DFT results

anti-CdCl2-type dicesium oxide (space group R-3m, rhombohedral)
functional: r²SCAN+rVV10
remark: without LO-TO splitting
ω_max(Γ): 285 cm⁻¹

Mn2GaCr3S8 (space group R-3m, rhombohedral), for T = 300 K
functional: r2SCAN meta-GGA
median mean free path of heat-carrying phonons: 140 nm
median heat-carrier speed: 3.2 km s⁻¹
median τ of heat-carrying phonons: 39 ps